Bi1 Ca2 Mn1 O6 (P2_1/c), temperature: 300 by HSE06 => four-phonon scattering fraction for heat-carrying phonons at 300 K (BTE, HSE06) 8.5 %, mean free path above which phonons carry half of the heat at 300 K (Boltzmann transport, HSE06) 23.7 nm
Cd1 Hg3 Te4 (P-43m), temperature: 300 by HSE06 => four-phonon scattering fraction for heat-carrying phonons at 300 K (BTE, HSE06) 37.3 %, mean free path above which phonons carry half of the heat at 300 K (Boltzmann transport, HSE06) 31.6 nm
Sb8Te9 (R-3m) by HSE06+D3 => four-phonon scattering fraction for heat-carrying phonons at 300 K (BTE, HSE06) 8.2 %, mean free path above which phonons carry half of the heat at 300 K (Boltzmann transport, HSE06) 11.1 nm
Na4GaAl2Si3O12Cl (Cc), temperature: 300 by HSE06 => four-phonon scattering fraction for heat-carrying phonons at 300 K (BTE, HSE06) 13.5 %, mean free path above which phonons carry half of the heat at 300 K (Boltzmann transport, HSE06) 97.3 nm
Cr1 Fe1 O6 W1 (P4_2nm), temperature: 300 by HSE06 => four-phonon scattering fraction for heat-carrying phonons at 300 K (BTE, HSE06) 8.8 %, mean free path above which phonons carry half of the heat at 300 K (Boltzmann transport, HSE06) 60.3 nm
Ca2 Mn3 O8 (C2/m), temperature: 300 by HSE06 => four-phonon scattering fraction for heat-carrying phonons at 300 K (BTE, HSE06) 3.0 %, mean free path above which phonons carry half of the heat at 300 K (Boltzmann transport, HSE06) 59.9 nm
Mo1 O3 Y1 (Pnma), temperature: 300 by HSE06 => four-phonon scattering fraction for heat-carrying phonons at 300 K (BTE, HSE06) 24.9 %, mean free path above which phonons carry half of the heat at 300 K (Boltzmann transport, HSE06) 4.3 nm
Ge1 Se2 (R-3m), temperature: 300 by HSE06+D3 => four-phonon scattering fraction for heat-carrying phonons at 300 K (BTE, HSE06) 4.5 %, mean free path above which phonons carry half of the heat at 300 K (Boltzmann transport, HSE06) 15.8 nm
Hg3 S2 Se1 (Cc), temperature: 300 by HSE06 => four-phonon scattering fraction for heat-carrying phonons at 300 K (BTE, HSE06) 45.3 %, mean free path above which phonons carry half of the heat at 300 K (Boltzmann transport, HSE06) 8.2 nm